DFT results

| Compound | Space group | Functional | Result |
|---|---|---|---|
| trigonal Cl6 Mn1 Na1 W1 | P312 | r²SCAN+U | formation energy -1.5 eV per atom |
| Ti3Ni8In5 | Pm-3m | r2SCAN | mass density 8.63 g/cm³; energy relative to competing phases 55 meV atom⁻¹; cohesive energy Ec 4.26 eV per atom; density of states at the Fermi level 0.60 per eV per atom |